DFT results

PBEsol on HSE06 geometries run on gallium arsenide GaAs, Ga antisite on the As site (GaAs), charge -1, spin 1/2, about C3v symmetry, nucleus: Ga with 1 Ga at 2.39 Å and 3 As at 2.46 to 2.50 Å, 2.39 Å from the atom with the most spin, mean of 3 alike finished: net spin on the atom (in its Voronoi cell) = 0.021 electrons
HSE run on beta-Si3N4 (space group P63/m), interstitial Fe (Fe_i), charge +2, spin 2, about Ci symmetry, nucleus: Si with 4 N at 1.72 to 1.78 Å, 3.47 Å from the atom with the most spin, mean of 2 alike, the highest in isotropic coupling's size of 3 such finished: net spin on the atom (in its Voronoi cell) = 0.001 electrons, net d spin on the atom (in its PAW sphere) = 0.001 electrons
HSE run on 4H-SiC, O–H complex (O_i–H_i), 4H polytype, charge 0, spin 1/2, about C1 symmetry, nucleus: Si with 3 C at 1.83 to 1.89 Å and 1 O at 1.87 Å, with the most spin (remark: this charge is never the stable one) finished: net spin on the atom (in its Voronoi cell) = 0.210 electrons, net s spin on the atom (in its PAW sphere) = 0.006 electrons, net p spin on the atom (in its PAW sphere) = 0.073 electrons, net d spin on the atom (in its PAW sphere) = 0.017 electrons
DD-PBE0 on HSE06 geometries run on alpha-Al2O3 (space group R-3c), interstitial Cu, charge +3, spin 1, about S6 symmetry, nucleus: Cu with 6 O at 1.92 Å, part of the defect and with the most spin finished: net spin on the atom (in its Voronoi cell) = 1.045 electrons
HSE run on alpha-quartz SiO2 (space group P3221), substitutional Sc impurity at the Si site (ScSi), charge +1, spin 1, about C1 symmetry, nucleus: Si with 4 O at 1.61 to 1.66 Å, 1.66 Å from the atom with the most spin (remark: a lower, rearranged state exists) finished: net spin on the atom (in its Voronoi cell) = 0.002 electrons, net s spin on the atom (in its PAW sphere) = -0.004 electrons, net p spin on the atom (in its PAW sphere) = -0.006 electrons, net d spin on the atom (in its PAW sphere) = 0.005 electrons
r2SCAN on HSE06 geometries run on Ge, vacancy–B complex (VGe–BGe), at the measured lattice, charge 0, spin 1/2, about Cs symmetry, nucleus: Ge with 4 Ge at 2.45 to 2.47 Å, 2.47 Å from the atom with the most spin, mean of 2 alike (remark: sensitive to the k-mesh) finished: net spin on the atom (in its Voronoi cell) = 0.044 electrons
r2SCAN on HSE06 geometries run on monoclinic HfO2 (space group P21/c), interstitial C, charge +1, spin 1/2, about C1 symmetry, nucleus: C with 2 O at 1.41 to 1.42 Å and 2 Hf at 2.32 to 2.39 Å, part of the defect and with the most spin finished: net spin on the atom (in its Voronoi cell) = 0.609 electrons
PBEsol on HSE06 geometries run on Si, vacancy–B complex (VSi–BSi), charge -1, spin 1, about C3v symmetry, nucleus: Si with 4 Si at 2.36 to 2.37 Å, 3.99 Å from the atom with the most spin, mean of 6 alike finished: net spin on the atom (in its Voronoi cell) = 0.031 electrons
PBEsol on HSE06 geometries run on cubic Y2O3 (space group Ia-3), vacancy of Y, charge +2, spin 3/2, on the Y site with 6 O at a mean 2.28 Å, about C2 symmetry, nucleus: Y with 6 O at 2.22 to 2.32 Å, 2.29 Å from the atom with the most spin, mean of 2 alike (remark: the state is in doubt; the ground state is unsure) finished: net spin on the atom (in its Voronoi cell) = -0.010 electrons
HSE run on orthorhombic Si2N2O (space group Cmc21), vacancy–O complex (VN–ON), charge -1, spin 1/2, about C1 symmetry, nucleus: Si with 1 O at 1.70 Å, 1 N at 1.88 Å and 2 Si at 2.25 to 2.36 Å, with the most spin finished: net spin on the atom (in its Voronoi cell) = 0.336 electrons, net s spin on the atom (in its PAW sphere) = 0.049 electrons, net p spin on the atom (in its PAW sphere) = 0.067 electrons, net d spin on the atom (in its PAW sphere) = 0.024 electrons
r2SCAN on HSE06 geometries run on wurtzite AlN (space group P63mc), P on N's site, charge +3, spin 1/2, about C1 symmetry, nucleus: Al with 4 N at 1.87 to 1.91 Å, 4.98 Å from the atom with the most spin (remark: a lower, rearranged state exists) finished: net spin on the atom (in its Voronoi cell) = 0.008 electrons
PBEsol on HSE06 geometries run on m-ZrO2, vacancy–vacancy complex (VO–VO), charge -1, spin 1/2, on the O site with 4 Zr at a mean 2.21 Å and the O site with 4 Zr at a mean 2.21 Å, about Ci symmetry, nucleus: Zr with 7 O at 2.03 to 2.29 Å, 3.93 Å from the atom with the most spin, mean of 2 alike finished: net spin on the atom (in its Voronoi cell) = 0.002 electrons
DD-PBE0 on HSE06 geometries run on zircon-type HfSiO4, interstitial H (H_i), charge 0, spin 1/2, about C2 symmetry, nucleus: Si with 4 O at 1.63 to 1.64 Å, 1.91 Å from the atom with the most spin, mean of 2 alike (remark: this charge is never the stable one) finished: net spin on the atom (in its Voronoi cell) = 0.001 electrons
DD-PBE0 on HSE06 geometries run on rutile TiO2 (space group P42/mnm), O vacancy (VO), charge 0, spin 1, about C1 symmetry, nucleus: Ti with 6 O at 2.00 to 2.03 Å, with the most spin finished: net spin on the atom (in its Voronoi cell) = 0.590 electrons
HSE run on gallium nitride GaN, substitutional F impurity at the N site (FN), charge +1, spin 1/2, about Cs symmetry, nucleus: F with 3 Ga at 2.05 to 2.07 Å, part of the defect, 2.67 Å from the atom with the most spin (remark: this charge is never the stable one) finished: net spin on the atom (in its Voronoi cell) = 0.136 electrons, net s spin on the atom (in its PAW sphere) = 0.015 electrons, net p spin on the atom (in its PAW sphere) = 0.030 electrons
HSE run on monoclinic hafnium zirconium oxide HfZrO4 (space group Pc), vacancy–F complex (VO–FO), polar orthorhombic phase, Hf and Zr in alternate (001) planes, charge 0, spin 1/2, on the O site with 2 Hf and 1 Zr at a mean 2.11 Å and the O site with 2 Hf and 2 Zr at a mean 2.19 Å, about C1 symmetry, nucleus: Zr with 7 O at 2.03 to 2.30 Å, 3.56 Å from the atom with the most spin finished: net spin on the atom (in its Voronoi cell) = 0.006 electrons, net s spin on the atom (in its PAW sphere) = 0.002 electrons, net d spin on the atom (in its PAW sphere) = 0.004 electrons
PBEsol on HSE06 geometries run on hexagonal La2O3 (space group P-3m1), vacancy of O next to a vacancy of O, charge -3, spin 3/2, on the O site with 4 La at a mean 2.39 Å and the O site with 4 La at a mean 2.39 Å, about C2h symmetry, nucleus: La with 6 O at 2.37 to 2.84 Å, 3.72 Å from the atom with the most spin, mean of 4 alike (remark: the ground state is unsure) finished: net spin on the atom (in its Voronoi cell) = 0.177 electrons